MgPSe3, 2D form
functional: DFT (LDA)
electron affinity: 4.16 eV

VNiO4 (C2/m, #12), (001) slab, 6.0 Å thick layer
functional: r2SCAN+rVV10
electron affinity: 6.97 eV

ZnHg2CdS4 (P3m1, #156), (11-20) slab, 6.1 Å thick layer
functional: HSEsol
electron affinity: 4.06 eV

CrBaS2 (P4/nmm, #129), (100) slab, 6.8 Å thick layer
functional: HISS
remark: doubtful
electron affinity: 2.47 eV

AuKCl2 (C2/m, #12), (100) slab, 12.2 Å thick layer
functional: HISS+SOC
electron affinity: 2.02 eV

SiBiTe3 (P-31m, #162), 2D form, 2-layer slab
functional: r2SCAN+rVV10
electron affinity: 3.89 eV

cadmium monoxide (CdO) (I4/m, #87), (101) slab, 10.4 Å thick layer
functional: DFT-r2SCAN
electron affinity: 4.73 eV

NbBiBa2O6 (C2/m, #12), (010) slab, 12.0 Å thick layer
functional: HISS
electron affinity: 2.19 eV

Zn3Cd2S3Se2 (Imm2, #44), (100) slab, 4.0 Å thick layer
functional: DFT-HSE06
electron affinity: 3.23 eV

CdAuRbS2 (Pcca, #54), (001) slab, 13.9 Å thick layer
functional: vdW-DF3-opt1
electron affinity: 3.37 eV

In4AlN2As3 (R3m), (11-20) surface, 5.9 Å film
functional: DFT-HSE06
electron affinity: 4.39 eV

beta-CdUO4, (010) slab, 3.5 Å thick layer
functional: DFT-PBEsol
electron affinity: 4.57 eV

Ge2SnF8, neutral F vacancy (site 1 of 3) in a sheet, 33-atom cell
functional: DFT-r2SCAN
remark: doubtful
electron affinity: 4.98 eV

SrRhF6 (R-3m), (11-20) surface, 3.6 Å film
functional: DFT-r2SCAN
electron affinity: 6.84 eV

Al4GaAsSb4 (Imm2, #44), (100) slab, 4.3 Å thick layer
functional: DFT-HSE06
electron affinity: 3.53 eV

InCaBr3, (010)-oriented slab, t ≈ 14 Å, outermost In atoms replaced with Ag
functional: HISS+SOC
electron affinity: 2.89 eV